Calculated properties

near-interface Si dangling bond with three O neighbours in SiO<sub>2</sub> on the polar 4H-SiC surfaces, 4.6 Å into the amorphous SiO2 from interface 1, the Si face, (0001), of 4H-SiC against SiO2, total charge 0, reaction: Si• + H2S → Si-SH + H
functional: LC-ωPBE
remark: one path at one site in one model; an end point may not be fully relaxed; not checked against measurements
energy of the transition state relative to the neutral dangling bond alone and H2S in the gas: 0.73 eV
energy of the final state relative to the neutral dangling bond alone and H2S in the gas: 0.53 eV